DFT results

r2SCAN molecular dynamics run on Si0.5Ge0.5(100), with OH on each dimer's Si and H on its Ge, on alternate sides of the row, recoil ejection of GeH from the surface, kick along the outward normal to the group GeH as a whole, which has 1 Ge-Ge and 2 Ge-Si bonds to the surface and whose Ge lies 2.12 Å below the highest atom, 1.22 nm² cell at 0 K (remark: not checked against measurements) finished: threshold recoil energy (at which the Ge leaves as Ge) = 7.95 eV
r2SCAN molecular dynamics run on H-terminated Si(100)-(2×1) (initially one H per dimer atom) with 3.4 H atoms per nm² replaced by Cl, recoil ejection of SiCl from the surface, center-of-mass impulse on SiCl along the outward normal, with its Si atom 1.96 Å below the highest atom and 3 Si-Si bonds to the substrate, cell area 1.18 nm², T = 0 K (remark: this method missed its lab check on differences between elements' cohesive energies; the threshold for a recoil of one of its atoms alone could be quite different) finished: Eth for recoil ejection = 9.70 eV, threshold recoil energy normalized to the frozen-atom removal energy = 1.54
r2SCAN molecular dynamics run on initially bare Cu(111), then modified (added Cl: 1.5 per nm²), recoil ejection of CuCl from the surface, kick along the outward normal to the group CuCl as a whole with ligands that it shared with its neighbours, which has 9 Cu-Cu and 2 Cl-Cu bonds to the surface and whose Cu lies 1.84 Å below the highest atom, 0.66 nm² cell at 0 K (remark: this method missed its lab check on differences between elements' cohesive energies; the threshold for a recoil of one of its atoms alone could be quite different) finished: Eth for recoil ejection = 4.72 eV, threshold recoil energy normalized to the frozen-atom removal energy = 0.96
r2SCAN molecular dynamics run on initially bare Ru(0001), then modified (added H: 4.0 per nm²), recoil ejection of H from the surface, kick along the outward normal to the H atom, which has 3 H-Ru bonds to the surface and is outermost, 0.76 nm² cell at 0 K (remark: this method missed its lab check on differences between elements' cohesive energies) finished: Eth for recoil ejection = 3.03 eV, threshold recoil energy normalized to the frozen-atom removal energy = 1.00
r2SCAN molecular dynamics run on two-dimensional MoSe2 monolayer, recoil ejection of Se from the surface, T = 0 K, cell area A = 1.51 nm², outward recoil ⊥ surface, outermost Se bound to 3 substrate Mo atoms (remark: not checked against measurements) finished: Eth for recoil ejection = 6.06 eV, threshold recoil energy normalized to the frozen-atom removal energy = 1.07
r2SCAN molecular dynamics run on (100) surface of TiN, initially bare, with 1.4 chlorine atoms added per square nanometer, recoil ejection of Cl from the surface, chlorine at the very top of the slab, attached through 1 Cl–Ti bond, recoiling perpendicularly outward, 0 K, 0.71 nm² cell (remark: not checked against measurements; the fragment may still share charge with the slab where its flight was stopped) finished: Eth for recoil ejection = 4.34 eV, threshold recoil energy normalized to the frozen-atom removal energy = 0.96
r2SCAN molecular dynamics run on bare α-quartz SiO2(0001), closed by siloxane bridges, recoil ejection of O from the surface, kick 25° from the outward normal at a random open azimuth to the O atom, which has 2 O-Si bonds to the surface and is outermost, 1.44 nm² cell at 0 K (remark: not checked against measurements) finished: Eth for recoil ejection = 11.0 eV, threshold recoil energy normalized to the frozen-atom removal energy = 1.22
r2SCAN molecular dynamics run on fluorinated α-Al2O3(0001), with 5.1 terminal F and 5.1 bridging F per nm², recoil ejection of AlF from the surface, kick along the outward normal to the group AlF as a whole, which has 2 Al-O and 1 Al-F bonds to the surface and whose Al lies 1.61 Å below the highest atom, 1.37 nm² cell at 0 K (remark: not checked against measurements; the threshold for a recoil of one of its atoms alone could be quite different) finished: Eth for recoil ejection = 13.5 eV, threshold recoil energy normalized to the frozen-atom removal energy = 1.26